Computed values

TiV3In2B2 (P3m1) by r2SCAN+D3(BJ) → formation energy from the elements -0.3 eV/atom
CdZnPt8Mg6 (Cmmm) by r2SCAN → formation energy from the elements -0.8 eV/atom
Zr3S5Se (P3m1) by TM (remark: doubtful: it includes the strain energy of another functional's geometry) → formation energy from the elements -1.4 eV/atom
CdAu6Mn (C2/m) by LDA (remark: doubtful: it includes the strain energy of another functional's geometry) → formation energy from the elements 0.0 eV/atom
ZrCdSi2O7 (C2) by MS2 (remark: doubtful: it includes the strain energy of another functional's geometry) → formation energy from the elements -2.8 eV/atom
CsSnF3 (R3c) by SevenNet-0 (machine-learned potential) → formation energy from the elements -2.5 eV/atom
TaVSSe3 (P3m1) by rev-vdW-DF2 → formation energy from the elements -0.8 eV/atom
Ta2ScLuN4O2 (Fmm2) by mBEEF (remark: doubtful: it includes the strain energy of another functional's geometry) → formation energy from the elements -1.9 eV/atom
NiTeO (P4/nmm) by r2SCAN → formation energy from the elements -0.4 eV/atom
CrV2Ti (Immm) by RPA@r2SCAN → formation energy from the elements 0.0 eV/atom
W2Rh2CoAl5 (P-1), P-1 order by r2SCAN → formation energy from the elements -0.5 eV/atom
AlMo2Co3 (P4/mmm) by PBEsol → formation energy from the elements -0.2 eV/atom
Ca2PdZn2 (Immm) by HSE06 (remark: doubtful: it includes the strain energy of another functional's geometry) → formation energy from the elements -0.5 eV/atom
NiCo4Fe5 (P4/mmm) by PBEsol → formation energy from the elements 0.0 eV/atom
Ti2Ir2Co2ZnGa (P-4m2) by PET-OMat-S (machine-learned potential) → formation energy from the elements -0.6 eV/atom
Mo3W2V2 (C2/m) by SCAN+rVV10 → formation energy from the elements -0.1 eV/atom